Calculated properties

NaTaO3(11-20) [R3c], 5.5 Å film / PBE0@PBE / calculated minimum direct band gap: 6.421 eV; vs experiment: bulk NaTaO3 (perovskite, Pnma): band gap 4.0 eV (approximate)
Ca2SbBr [P-6m2], (11-20) surface, 10.6 Å film / HSE06@PBE / calculated minimum direct band gap: 2.109 eV